First-principles data

PbCl2, two-dimensional (2D) nanosheet, in-plane strain: +4.5%, biaxial
functional: PET-OMat-S (machine-learned potential)
lowest optical phonon at the zone centre (negative if imaginary): 46.49 cm⁻¹

orthorhombic GePN3 in Amm2, No. 38
functional: DFT (PBE)
lowest optical phonon at the zone centre (negative if imaginary): -47.47 cm⁻¹

zinc-blende ZnO, -0.8% axial strain in the [111] direction
functional: PET-MAD-S 1.6+D3(BJ) (machine-learned potential)
lowest optical phonon at the zone centre (negative if imaginary): 398.7 cm⁻¹

tetragonal GaYN2 in P4/mmm, No. 123
functional: DFT (PBEsol)
lowest optical phonon at the zone centre (negative if imaginary): -263.0 cm⁻¹